the aqueous cleavage of the Si-O bond of Si(OH)2-O in the ring Si(OH)2O(SiH2O)2 (a cluster model of strained SiO2) by water (helped by H3PO4) (3 further explicit waters, etchant at 1 mol/L, associative path) was studied in ωB97M-V/C-PCM//B3LYP-D4 (remark: this method missed its lab check), where its Gibbs energy change ΔG for forming the prereaction complex from the separated reactants at 25 °C equals 21.8 kJ mol⁻¹ and its G(first intermediate, adduct) − G(separated reactants) at 25 °C equals 48.9 kJ mol⁻¹. Within ωB97M-V/C-PCM//B3LYP-D4, the acetic acid attack in water that cleaves the Ti–O bond of a Ti(OH)3-OTi(OH)3 cluster used to model TiO2 (3 further explicit waters, etchant at 1 mol/L, a path on which the metal first binds the new group) (remark: this method missed its lab check; includes the metal's uptake of water; the metal may hold too few waters; forms with a further bridge, which can be much lower, were left out) is found to have a Gibbs energy change ΔG for forming the prereaction complex from the separated reactants at 25 °C of -8.3 kJ mol⁻¹, a Gibbs free energy of the first transition state (Ti-O bond formation) relative to the separated reactants at 25 °C of -1.4 kJ mol⁻¹, a G(first intermediate) − G(separated reactants) at 25 °C (intermediate with the bond intact and a new non-water group on the metal) of -22.3 kJ mol⁻¹, a ΔG of TS2 vs. separated reactants (H transfer, 25 °C) of -2.3 kJ mol⁻¹, a Gibbs energy of the 2nd intermediate with respect to the infinitely separated reactants at 25 °C (bond retained, new group other than water coordinated to the metal) of -15.5 kJ mol⁻¹ and a G(product complex) − G(separated reactants) at 25 °C of 19.7 kJ mol⁻¹. Within LC-ωPBE-D3(BJ)/SMD//B3LYP-D4, the aqueous cleavage of the Si-H bond of Si(CH3)3-H (a cluster model of hydrogen-rich SiC or SiCO) by HF (3 further explicit waters, etchant at 1 mol/L, direct path with no adduct) (remark: this method missed its lab check) is found to have a Gibbs energy change ΔG for forming the prereaction complex from the separated reactants at 25 °C of 24.6 kJ mol⁻¹, an activation free energy ΔG‡ for Si–H scission with Si–F bond formation and 4 H transfers at 25 °C (referenced to infinitely separated reactants) of 131.3 kJ mol⁻¹ and a G(product complex) − G(separated reactants) at 25 °C of -71.9 kJ mol⁻¹. Within PBE0-D3(BJ)/SMD//B3LYP-D4, Si-O scission by OH⁻(aq) in Si(C2H5)(CH3)2-OSiH3 (silylated oxide/low-k cluster model) (3 further explicit waters, etchant at 1 mol/L, associative path) (remark: this method missed its lab check) is found to have a Gibbs energy change ΔG for forming the prereaction complex from the separated reactants at 25 °C of 31.5 kJ mol⁻¹, a Gibbs free energy of the first transition state (Si-O bond formation) relative to the separated reactants at 25 °C of 77.3 kJ mol⁻¹, a ΔG(INT) vs. separated reactants (adduct, 25 °C) of 74.5 kJ mol⁻¹, a ΔG of TS2 vs. separated reactants (Si–O cleavage, 25 °C) of 79.2 kJ mol⁻¹ and a G(product complex) − G(separated reactants) at 25 °C of 1.3 kJ mol⁻¹. the aqueous cleavage of the In-N bond of InF2(H2O)-NHIn(OH)2(H2O) (a cluster model of InN) by H2O2 (keeping its O-O bond) (3 further explicit waters, etchant at 1 mol/L, a path on which the metal first binds the new group) was studied in ωB97M-V/SMD//B3LYP-D4 (remark: this method missed its lab check; includes the metal's uptake of water; the metal may hold too few waters; forms with a further bridge, which can be much lower, were left out), where its Gibbs energy change ΔG for forming the prereaction complex from the separated reactants at 25 °C equals -52.3 kJ mol⁻¹, its Gibbs free energy of the first transition state (In-O bond formation) relative to the separated reactants at 25 °C equals -23.6 kJ mol⁻¹, its relative Gibbs energy ΔG of the intermediate (bond uncleaved, incoming non-water group bound to the metal, 25 °C, separated reactants as zero) equals -46.9 kJ mol⁻¹, its G(TS2) − ΣG(isolated reactants) for In–N bond breaking with 2 H transfers at 25 °C equals 18.9 kJ mol⁻¹ and its G(product complex) − G(separated reactants) at 25 °C equals -60.8 kJ mol⁻¹. the aqueous oxidation of the Si-Si bond of SiF3-SiH2SiH3 (a cluster model of silicon) by HO2⁻ (3 further explicit waters, etchant at 1 mol/L, multistep oxidation) was studied in ωB97M-V/C-PCM//B3LYP-D4 (remark: this method missed its lab check), where its Gibbs energy change ΔG for forming the prereaction complex from the separated reactants at 25 °C equals 18.6 kJ mol⁻¹, its G(first intermediate, adduct) − G(separated reactants) at 25 °C equals -72.9 kJ mol⁻¹, its ΔG(TS2) vs. separated reactants (Si–O formation, 3 H transfers, 25 °C) equals -3.9 kJ mol⁻¹, its relative free energy at 25 °C of the adduct formed as the second intermediate, with the sum of the isolated reactants set to zero equals -43.7 kJ mol⁻¹, its free energy of the third transition state (Si-O bond breaking) with respect to the isolated reactants at 25 °C equals -44.4 kJ mol⁻¹ and its Gibbs free energy change for forming the third intermediate (adduct) from the isolated reactants at 25 °C equals -66.7 kJ mol⁻¹. Within PBE0-D3(BJ)/SMD//B3LYP-D4, cleavage of the Ge-Ge linkage in the Ge cluster model GeH(GeH3)2-GeH3 by aqueous F⁻ together with NH4⁺ (3 further explicit waters, etchant at 1 mol/L, its parts already together, direct path with no adduct) (remark: this method missed its lab check) is found to have a Gibbs energy change ΔG for forming the prereaction complex from the separated reactants at 25 °C of 22.6 kJ mol⁻¹, a Gibbs free energy change from the separated reactants to the bond-cleaved intermediate bearing a new group on the central atom at 25 °C of 158.6 kJ mol⁻¹, a G(TS2) − G(separated reactants) for the Ge–O bond-forming and H-transfer step at 25 °C of 163.3 kJ mol⁻¹ and a G(product complex) − G(separated reactants) at 25 °C of 89.7 kJ mol⁻¹. the aqueous oxidation of the Si-Si bond of Si(SiH3)(OH)2-SiH3 (a cluster model of silicon) by Cl2 (3 further explicit waters, etchant at 1 mol/L, one-step oxidation) was studied in ωB97M-V/C-PCM//B3LYP-D4 (remark: this method missed its lab check), where its Gibbs energy change ΔG for forming the prereaction complex from the separated reactants at 25 °C equals 16.0 kJ mol⁻¹, its ΔG‡ relative to separated reactants for 2 Si-Cl bonds forming, Si-Si bond breaking and Cl-Cl bond breaking, 25 °C equals 72.0 kJ mol⁻¹ and its G(product complex) − G(separated reactants) at 25 °C equals -408.9 kJ mol⁻¹. the aqueous cleavage of the Hf-O bond of Hf(OH)3-OAl(OH)2(H2O) (a cluster model of doped or mixed HfO2) by HF2⁻ (3 further explicit waters, etchant at 1 mol/L, a path on which the metal first binds the new group) was studied in ωB97M-V/SMD//B3LYP-D4 (remark: this method missed its lab check; includes the metal's uptake of water; the metal may hold too few waters; forms with a further bridge, which can be much lower, were left out), where its Gibbs energy change ΔG for forming the prereaction complex from the separated reactants at 25 °C equals -81.1 kJ mol⁻¹, its Gibbs free energy of the first transition state (Hf-F bond formation) relative to the separated reactants at 25 °C equals -43.9 kJ mol⁻¹, its Gibbs energy of the Hf–F bond-forming transition state (TS2) at 25 °C measured from the reactants at infinite separation equals -80.8 kJ mol⁻¹ and its free energy of the third transition state (Hf-O bond breaking) with respect to the isolated reactants at 25 °C equals -100.5 kJ mol⁻¹. Within LC-ωPBE-D3(BJ)/SMD//B3LYP-D4, the aqueous cleavage of the Si-C bond of Si(OH)3-CH3 (a cluster model of a low-k organosilicate) by acid hydrolysis with H3O⁺ (6 further explicit waters, etchant at 1 mol/L, dissociative path) (remark: this method missed its lab check; probably too high, as the hydronium must stay beside the bond) is found to have a Gibbs energy change ΔG for forming the prereaction complex from the separated reactants at 25 °C of 23.8 kJ mol⁻¹, a Gibbs energy of the first transition state relative to the separated reactants (Si-C breaks and H transfer, 25 °C) of 175.7 kJ/mol, a Gibbs energy of the first intermediate relative to the separated reactants (with the bond broken and nothing in its place, 25 °C) of 147.6 kJ/mol, a ΔG of TS2 vs. separated reactants (H transfer, 25 °C) of 147.5 kJ mol⁻¹, a second-intermediate free energy ΔG measured from the separate reactants at 25 °C (bond ruptured, nothing bound in its place) of 134.1 kJ mol⁻¹ and a G(product complex) − G(separated reactants) at 25 °C of -55.6 kJ mol⁻¹. Within ωB97M-V/SMD//B3LYP-D4, Si–N bond cleavage in Si(NH2)2(OH)-NH2 (a silicon nitride cluster model) by OH⁻ with N(CH3)4⁺ in aqueous solution (3 further explicit waters, etchant at 1 mol/L, its parts already together, associative path) (remark: this method missed its lab check) is found to have a Gibbs energy change ΔG for forming the prereaction complex from the separated reactants at 25 °C of 2.0 kJ mol⁻¹, a ΔG‡(TS1) vs. separated reactants (Si–O formation + H transfer, 25 °C) of 61.0 kJ mol⁻¹, a G(first intermediate, adduct) − G(separated reactants) at 25 °C of 25.3 kJ mol⁻¹, a ΔG of TS2 vs. separated reactants (H transfer, 25 °C) of 36.4 kJ mol⁻¹, a relative free energy at 25 °C of the adduct formed as the second intermediate, with the sum of the isolated reactants set to zero of 3.5 kJ mol⁻¹ and a relative Gibbs energy of TS3 (Si-N scission and H transfer, 25 °C, separated reactants = 0) of 5.1 kJ mol⁻¹. Within r2SCAN-D4/SMD//B3LYP-D4, aqueous Ge-O scission with HF as the etching species (Ge(OH)3-OSiH3 cluster for SiGe oxide) (6 further explicit waters, etchant at 1 mol/L, associative path) (remark: this method missed its lab check) is found to have a Gibbs energy change ΔG for forming the prereaction complex from the separated reactants at 25 °C of 12.4 kJ mol⁻¹, a Gibbs free energy of the first transition state (Ge-F bond formation) relative to the separated reactants at 25 °C of 25.1 kJ mol⁻¹, a G(first intermediate, adduct) − G(separated reactants) at 25 °C of 2.4 kJ mol⁻¹, a Gibbs free energy change from the isolated reactants to the second transition state (involving 2 H transfers) at 25 °C of 15.6 kJ mol⁻¹, a relative free energy at 25 °C of the adduct formed as the second intermediate, with the sum of the isolated reactants set to zero of 12.7 kJ mol⁻¹ and a free energy of the third transition state (Ge-O bond breaking) with respect to the isolated reactants at 25 °C of 29.2 kJ mol⁻¹. Within PBE0-D3(BJ)/SMD//B3LYP-D4, the aqueous cleavage of the Si-Si bond of Si(OH)2-Si on an edge of a ten-atom cage cut from silicon and capped with H, as on a (100) face (a cluster model of silicon) by HF2⁻ with NH4⁺ (3 further explicit waters, etchant at 1 mol/L, its parts already together, associative path) (remark: this method missed its lab check) is found to have a Gibbs energy change ΔG for forming the prereaction complex from the separated reactants at 25 °C of 4.5 kJ mol⁻¹, a Gibbs free energy of the first transition state (Si-F bond formation) relative to the separated reactants at 25 °C of 55.0 kJ mol⁻¹, a G(first intermediate, adduct) − G(separated reactants) at 25 °C of 46.7 kJ mol⁻¹, a ΔG‡ of TS2 (Si–Si scission, 25 °C) measured from the separated reactants of 42.0 kJ mol⁻¹, a ΔG of the second intermediate vs. separated reactants (bond broken, new group bound to the center, 25 °C) of 27.8 kJ mol⁻¹ and a ΔG‡ of TS3 (step with 3 H transfers) with respect to the separated reactants at 25 °C of 33.2 kJ mol⁻¹. Si–Si bond breaking by HF attack on SiH(SiH3)2-SiH3 in water (cluster model for Si) (6 further explicit waters, etchant at 1 mol/L, direct path with no adduct) was studied in r2SCAN-D4/SMD//B3LYP-D4 (remark: this method missed its lab check), where its Gibbs energy change ΔG for forming the prereaction complex from the separated reactants at 25 °C equals 28.8 kJ mol⁻¹, its G_rel(TS) referenced to separated reactants, Si-F bond making, Si-Si bond breaking plus H transfer, 25 °C equals 123.0 kJ mol⁻¹ and its G(product complex) − G(separated reactants) at 25 °C equals -18.8 kJ mol⁻¹. the reaction of H3PO4 with SiF-O in water that breaks its Si-O bond at a corner of the prism Si6O9, on the edge between the two triangles, with H at the other corners (cluster model of SiO2) (3 further explicit waters, etchant at 1 mol/L, associative path) was studied in PBE0-D3(BJ)/SMD//B3LYP-D4 (remark: this method missed its lab check), where its Gibbs energy change ΔG for forming the prereaction complex from the separated reactants at 25 °C equals 25.8 kJ mol⁻¹, its Gibbs free energy of the first transition state (Si-O bond formation) relative to the separated reactants at 25 °C equals 46.5 kJ mol⁻¹, its G(first intermediate, adduct) − G(separated reactants) at 25 °C equals 34.0 kJ mol⁻¹, its G(TS2) − G(separated reactants) for the Si–O bond-forming and H-transfer step at 25 °C equals 50.0 kJ mol⁻¹, its relative free energy at 25 °C of the adduct formed as the second intermediate, with the sum of the isolated reactants set to zero equals 50.1 kJ mol⁻¹ and its Gibbs free energy change for forming the third intermediate (adduct) from the isolated reactants at 25 °C equals 67.7 kJ mol⁻¹. Sc-O bond breaking by H2O2(aq), without O-O scission, in Sc2O3 modeled as a ScF2(H2O)-OSc(OH)2(H2O) cluster (3 further explicit waters, etchant at 1 mol/L, a path on which the metal first binds the new group) was studied in ωB97M-V/C-PCM//B3LYP-D4 (remark: this method missed its lab check; includes the metal's uptake of water; the metal may hold too few waters; forms with a further bridge, which can be much lower, were left out), where its Gibbs energy change ΔG for forming the prereaction complex from the separated reactants at 25 °C equals -103.0 kJ mol⁻¹, its Gibbs free energy of the first transition state (Sc-O bond formation) relative to the separated reactants at 25 °C equals -86.5 kJ mol⁻¹, its G(first intermediate) − G(separated reactants) at 25 °C (intermediate with the bond intact and a new non-water group on the metal) equals -120.7 kJ mol⁻¹, its Gibbs energy of the 2nd intermediate with respect to the infinitely separated reactants at 25 °C (bond retained, new group other than water coordinated to the metal) equals -126.3 kJ mol⁻¹, its Gibbs free energy of the third intermediate (bond intact, new non-water ligand on the metal) relative to the separated reactants at 25 °C equals -116.0 kJ mol⁻¹ and its relative Gibbs energy of TS4 (Sc-O bond breaking, 25 °C, separated reactants set to zero) equals -71.0 kJ mol⁻¹. the reaction of the F⁻ anion with SiF3–NHCH3 (model compound for SiCN) that cleaves the Si–N linkage in water (3 further explicit waters, etchant at 1 mol/L, associative path) was studied in r2SCAN-D4/SMD//B3LYP-D4 (remark: this method missed its lab check), where its Gibbs energy change ΔG for forming the prereaction complex from the separated reactants at 25 °C equals 21.7 kJ mol⁻¹, its G(first intermediate, adduct) − G(separated reactants) at 25 °C equals -29.0 kJ mol⁻¹, its relative free energy at 25 °C of the adduct formed as the second intermediate, with the sum of the isolated reactants set to zero equals 3.6 kJ mol⁻¹, its Gibbs free energy change for forming the third intermediate (adduct) from the isolated reactants at 25 °C equals -82.6 kJ mol⁻¹, its relative Gibbs energy of TS4 (Si-N bond breaking, 25 °C, separated reactants set to zero) equals -38.0 kJ mol⁻¹ and its G(product complex) − G(separated reactants) at 25 °C equals -80.6 kJ mol⁻¹. Within LC-ωPBE-D3(BJ)/SMD//B3LYP-D4, the wet-etch step in which water, helped by NH3, breaks the Si-O bond of Si(OH)3-OH in aqueous solution (3 further explicit waters, etchant at 1 mol/L, associative path) (remark: this method missed its lab check) is found to have a Gibbs energy change ΔG for forming the prereaction complex from the separated reactants at 25 °C of 20.7 kJ mol⁻¹, a Gibbs free energy of the first transition state (Si-O bond formation) relative to the separated reactants at 25 °C of 63.3 kJ mol⁻¹, a G(first intermediate, adduct) − G(separated reactants) at 25 °C of 54.8 kJ mol⁻¹, a relative free energy at 25 °C of the adduct formed as the second intermediate, with the sum of the isolated reactants set to zero of 44.5 kJ mol⁻¹, a Gibbs free energy change for forming the third intermediate (adduct) from the isolated reactants at 25 °C of 55.2 kJ mol⁻¹ and a relative Gibbs energy of TS4 (Si-O bond breaking, 25 °C, separated reactants set to zero) of 65.3 kJ mol⁻¹. Within r2SCAN-D4/SMD//B3LYP-D4, the aqueous oxidation of the Si-C bond of Si(OH)2F-CH3 (a cluster model of a low-k organosilicate) by HO2⁻ (3 further explicit waters, etchant at 1 mol/L, multistep oxidation) (remark: this method missed its lab check) is found to have a Gibbs energy change ΔG for forming the prereaction complex from the separated reactants at 25 °C of -21.6 kJ mol⁻¹, a Gibbs free energy of the first transition state (Si-O bond formation) relative to the separated reactants at 25 °C of 12.6 kJ mol⁻¹, a ΔG(INT) vs. separated reactants (adduct, 25 °C) of -8.2 kJ mol⁻¹, a ΔG‡_TS2 vs. infinitely separated reactants, C-O formation, Si-C and O-O scission, H transfer, 25 °C of 45.6 kJ mol⁻¹ and a G(product complex) − G(separated reactants) at 25 °C of -342.5 kJ mol⁻¹. Within r2SCAN-D4/SMD//B3LYP-D4, the aqueous cleavage of the W-O bond of WO2(OH)-OWO2OH (a cluster model of WO3) by oxalic acid (3 further explicit waters, etchant at 1 mol/L, a path on which the metal first binds the new group) (remark: this method missed its lab check; includes the metal's uptake of water; the metal may hold too few waters; forms with a further bridge, which can be much lower, were left out) is found to have a Gibbs energy change ΔG for forming the prereaction complex from the separated reactants at 25 °C of -34.8 kJ mol⁻¹, a Gibbs free energy of the first transition state (W-O bond formation) relative to the separated reactants at 25 °C of -19.2 kJ mol⁻¹, a G(first intermediate) − G(separated reactants) at 25 °C (intermediate with the bond intact and a new non-water group on the metal) of -47.6 kJ mol⁻¹, a Gibbs energy of the 2nd intermediate with respect to the infinitely separated reactants at 25 °C (bond retained, new group other than water coordinated to the metal) of -68.6 kJ mol⁻¹, a free energy of the third transition state (W-O bond breaking) with respect to the isolated reactants at 25 °C of -24.2 kJ mol⁻¹ and a G(product complex) − G(separated reactants) at 25 °C of -44.4 kJ mol⁻¹. the aqueous SiH2(OH)-H + HF reaction (Si-H cleavage) (3 further explicit waters, etchant at 1 mol/L, associative path) was studied in LC-ωPBE-D3(BJ)/SMD//B3LYP-D4 (remark: this method missed its lab check), where its Gibbs energy change ΔG for forming the prereaction complex from the separated reactants at 25 °C equals 18.6 kJ mol⁻¹, its ΔG(INT) vs. separated reactants (adduct, 25 °C) equals 53.2 kJ mol⁻¹, its Gibbs free energy of TS2 (Si–H bond cleavage with H transfer) relative to the separated reactants at 25 °C equals 65.3 kJ mol⁻¹ and its G(product complex) − G(separated reactants) at 25 °C equals -73.3 kJ mol⁻¹. Within ωB97M-V/SMD//B3LYP-D4, the reaction in which H3PO4 cleaves the W–N bond of WO2(OH)-NHWO2OH, a model fragment of an oxidised tungsten nitride surface, in an aqueous medium (3 further explicit waters, etchant at 1 mol/L, a path on which the metal first binds the new group) (remark: this method missed its lab check; includes the metal's uptake of water; the metal may hold too few waters; forms with a further bridge, which can be much lower, were left out) is found to have a Gibbs energy change ΔG for forming the prereaction complex from the separated reactants at 25 °C of -39.6 kJ mol⁻¹, a ΔG‡(TS1) vs. separated reactants (W–O formation + H transfer, 25 °C) of -19.6 kJ mol⁻¹, a G(first intermediate) − G(separated reactants) at 25 °C (intermediate with the bond intact and a new non-water group on the metal) of -67.0 kJ mol⁻¹, a Gibbs energy of the W–O bond-forming transition state (TS2) at 25 °C measured from the reactants at infinite separation of -43.8 kJ mol⁻¹, a Gibbs energy of the 2nd intermediate with respect to the infinitely separated reactants at 25 °C (bond retained, new group other than water coordinated to the metal) of -58.9 kJ mol⁻¹ and a G(product complex) − G(separated reactants) at 25 °C of -113.9 kJ mol⁻¹. Within DLPNO-CCSD(T)/CBS//B3LYP-D4 plus ωB97M-V/SMD solvation, the aqueous cleavage of the B-O bond of B(OH)2-OSi(OH)3 (a cluster model of borosilicate glass) by H3PO4 (no further explicit waters, etchant at 1 mol/L, associative path) (remark: this method missed its lab check) is found to have a Gibbs energy change ΔG for forming the prereaction complex from the separated reactants at 25 °C of 7.4 kJ mol⁻¹, a ΔG‡(TS1) vs. separated reactants (B–O formation + H transfer, 25 °C) of 58.9 kJ mol⁻¹, a ΔG(INT) vs. separated reactants (adduct, 25 °C) of 54.0 kJ mol⁻¹, a ΔG of TS2 vs. separated reactants (B–O cleavage, 25 °C) of 57.4 kJ mol⁻¹ and a G(product complex) − G(separated reactants) at 25 °C of 20.2 kJ mol⁻¹. Within r2SCAN-D4/SMD//B3LYP-D4, the aqueous cleavage of the Si-Ge bond of SiH(OH)2-GeH3 (a cluster model of SiGe) by NH2O⁻ (3 further explicit waters, etchant at 1 mol/L, associative path) (remark: this method missed its lab check) is found to have a Gibbs energy change ΔG for forming the prereaction complex from the separated reactants at 25 °C of -31.6 kJ mol⁻¹, a Gibbs free energy of the first transition state (Si-O bond formation) relative to the separated reactants at 25 °C of 9.3 kJ mol⁻¹, a G(first intermediate, adduct) − G(separated reactants) at 25 °C of -11.4 kJ mol⁻¹, a ΔG of TS2 vs. separated reactants (Si–Ge cleavage, 25 °C) of -6.5 kJ mol⁻¹, a ΔG of the second intermediate vs. separated reactants (bond broken, new group bound to the center, 25 °C) of -46.2 kJ mol⁻¹ and a Gibbs free energy of TS3 (H transfer) relative to the separated reactants at 25 °C of -42.6 kJ mol⁻¹.